Y2Ni3TiGe4 in P-4m2 by DFT-r2SCAN -> density of states within about 0.4 eV of the Fermi energy 0.463 states/eV per atom
PtNi8 in I4/mmm, No. 139 by DFT-PBEsol -> density of states within about 0.2 eV of the Fermi energy 1.639 states/eV per atom, spin polarisation in the vicinity of the Fermi level -74.77 %, G_Hill 104.6 GPa, VRH Young's modulus 273.2 GPa, c11 402.2 GPa, c12 113.2 GPa
MgHgZnS3 in Imm2, (100) surface, 7.9 Å film by SCAN -> ionization potential (IP) 6.04 eV
Ag2MoBr6 in R-3, No. 148, 2D slab, number of layers: 2 by DFT-HSE06 -> magnetization M 0.22 Bohr magnetons per atom
PbSnSSe in Cm, No. 8, P_Se (next to 2 Pb and 3 Sn), 1/6 substitution by r2SCAN+rVV10 -> energy of substitution 1.78 eV
La5Sb3 in P6_3/mcm, No. 193, Ga_Sb, 1/12 substitution by WC (remark: doubtful: it includes the strain energy of another functional's geometry) -> energy of substitution 1.88 eV
ordered Hg0.6Zn0.4Te in C2, No. 5 by DFT-HSE06 -> V/N 32.6 Å³ per atom
(11-20)-oriented CoNi surface in P-6m2, No. 187, 7.3 Å thick film by BEEF-vdW -> magnetization M 1.20 Bohr magnetons per atom